DFT results

The band of the O-H stretch of hydrogen-bonded OH bonded to Hf and Si (one mode per cell) at the reacting site before the step O-H* + O-Hf(OH)3* → (O)2Hf(OH)2* + H2O (earlier: HfCl4 binds at O-H and loses Cl as HCl, then H2O replaces the grafted group's Cl with OH, releasing HCl (three times)) on amorphous SiO2 surface carrying 4.1 × 10¹⁴ OH/cm² (simulation cell of 1.5 nm²) was studied in r2SCAN+rVV10 (remark: such values missed their lab check in r2SCAN+rVV10; one small patch, and a learned potential made the glass; rough for a hydrogen-bonded group), where its ν_anh (Morse estimate) equals 3265 1/cm.